PET-OMat-S (machine-learned potential) gives Ag2B2TeS2Se (C2, No. 5) a shear modulus (Hill average) of 27.72 GPa, a Young's modulus (Hill average) of 73.29 GPa, a highest zone-centre vibration of the computed cell of 660.4 cm⁻¹, a Poisson's ratio (Hill average) of 0.322, a longitudinal speed of sound in a polycrystal of 4.329 km/s and a transverse speed of sound in a polycrystal of 2.219 km/s.
PBEsol predicts that CaB2Te4 (Cccm, No. 66) has a shear modulus (Hill average) of 22.23 GPa, a Young's modulus (Hill average) of 54.91 GPa, a Poisson's ratio (Hill average) of 0.235, a longitudinal speed of sound in a polycrystal of 3.481 km/s, a transverse speed of sound in a polycrystal of 2.049 km/s and an elastic Debye temperature of 229.3 K.
MACE-MPA-0 (machine-learned potential) predicts that BaNa2HfSe3S (Cm, No. 8) has a shear modulus (Hill average) of 10.05 GPa, a Young's modulus (Hill average) of 26.30 GPa, a Poisson's ratio (Hill average) of 0.308, a longitudinal speed of sound in a polycrystal of 2.804 km/s, a transverse speed of sound in a polycrystal of 1.476 km/s and an elastic Debye temperature of 161.1 K.
PET-MAD-S 1.6 (machine-learned potential) gives TiWAlC (P-3m1) a shear modulus (Hill average) of 113.1 GPa, a Young's modulus (Hill average) of 273.3 GPa, an elastic constant C11 of 281.7 GPa, an elastic constant C12 of 63.42 GPa, an elastic constant C13 of 106.2 GPa and an elastic constant C33 of 297.8 GPa.
PET-OMAD-S (machine-learned potential) gives MgBe2P2 (P-3m1) a shear modulus (Hill average) of 69.73 GPa, a Young's modulus (Hill average) of 166.2 GPa, an elastic constant C11 of 196.2 GPa, an elastic constant C12 of 49.96 GPa, an elastic constant C13 of 27.52 GPa and an elastic constant C33 of 207.6 GPa.
MACE-MPA-0 (machine-learned potential) predicts that Zr6In3C2As (Cm) has a shear modulus (Hill average) of 51.80 GPa, a Young's modulus (Hill average) of 133.8 GPa, a highest zone-centre vibration of the computed cell of 422.0 cm⁻¹, an energy of mixing from Zr2InAs and Zr2InC in the R3m structure of 53.4 meV/atom, a Poisson's ratio (Hill average) of 0.292 and a longitudinal speed of sound in a polycrystal of 5.036 km/s.
PBEsol gives Ag2CdGeSe2Te2 (Fmm2, No. 42) a shear modulus (Hill average) of 14.14 GPa, a Young's modulus (Hill average) of 38.81 GPa, a Poisson's ratio (Hill average) of 0.372, a longitudinal speed of sound in a polycrystal of 3.416 km/s, a transverse speed of sound in a polycrystal of 1.541 km/s and an elastic Debye temperature of 169.6 K.
PET-OMAD-S (machine-learned potential) predicts that Ag2MgGeS2Se2 (Fmm2, No. 42) has a shear modulus (Hill average) of 13.63 GPa, a Young's modulus (Hill average) of 37.86 GPa, a Poisson's ratio (Hill average) of 0.389, a longitudinal speed of sound in a polycrystal of 3.974 km/s, a transverse speed of sound in a polycrystal of 1.697 km/s and an elastic Debye temperature of 199.5 K.
PET-MAD-S 1.6 (machine-learned potential) gives YAgSSe (P21, No. 4) a shear modulus (Hill average) of 29.79 GPa, a Young's modulus (Hill average) of 77.06 GPa, a Poisson's ratio (Hill average) of 0.293, a longitudinal speed of sound in a polycrystal of 4.302 km/s, a transverse speed of sound in a polycrystal of 2.326 km/s and an elastic Debye temperature of 271.0 K.
PBEsol predicts that SnGe4Se4Te (R3m, No. 160) has a shear modulus (Hill average) of 29.63 GPa, a Young's modulus (Hill average) of 73.39 GPa, an elastic constant C11 of 106.5 GPa, an elastic constant C12 of 23.26 GPa and an elastic constant C13 of 30.13 GPa.
MACE-MPA-0 (machine-learned potential) gives Ga3AlSbAs3 (Amm2, No. 38) a shear modulus (Hill average) of 28.08 GPa, a Young's modulus (Hill average) of 72.40 GPa, a highest zone-centre vibration of the computed cell of 333.6 cm⁻¹, an energy of mixing from Ga3AlSb4 and Ga3AlAs4 in the Amm2 structure of 32.47 meV/atom, a Poisson's ratio (Hill average) of 0.289 and a Vickers hardness (empirical estimate) of 4.240 GPa.
PET-OMat-S (machine-learned potential) predicts that Hf3TiC2N2 (P4/mmm, No. 123) has a shear modulus (Hill average) of 172.8 GPa, a Young's modulus (Hill average) of 420.0 GPa, an elastic constant C11 of 483.6 GPa, an elastic constant C12 of 163.1 GPa, an elastic constant C13 of 107.2 GPa and an elastic constant C33 of 490.3 GPa.